DFT results

r2SCAN+rVV10 predicts that V3Mn4Al [Pmmm] has a net magnetic moment μ of 0.5 Bohr magnetons per atom.

r2SCAN gives CrTiVSe4 [Cm] a net magnetic moment μ of 0.0 Bohr magnetons per atom.

r2SCAN gives Ca6SiO8 [Fm-3m] a net magnetic moment μ of 0.0 Bohr magnetons per atom.

r2SCAN+U gives double perovskite La2MgTiO6 a net magnetic moment μ of 0.0 Bohr magnetons per atom.

PBE0 gives AuSbF6 [R-3] a net magnetic moment μ of 0.0 Bohr magnetons per atom.

r2SCAN predicts that γ2-AuZn3 has a net magnetic moment μ of 0.0 Bohr magnetons per atom.

r2SCAN predicts that Au1 Ca3 Sn3 [C2/m] has a net magnetic moment μ of 0.0 Bohr magnetons per atom.

r2SCAN predicts that Ge1 Te1 Zr2 [R3m] has a net magnetic moment μ of 0.0 Bohr magnetons per atom.

r2SCAN gives SrRhCd2 [Cmcm] a net magnetic moment μ of 0.0 Bohr magnetons per atom.

HSE06+D3 predicts that Cu2 Mg1 S2 Se2 Si1 [C2] has a net magnetic moment μ of 0.0 Bohr magnetons per atom.

r2SCAN gives La6 Mn1 S14 Sn2 [P3] (remark: the magnetic order is undecided) a net magnetic moment μ of 0.2 Bohr magnetons per atom.

r2SCANh gives scheelite-type SrMoO4 [I41/a] a net magnetic moment μ of 0.0 Bohr magnetons per atom.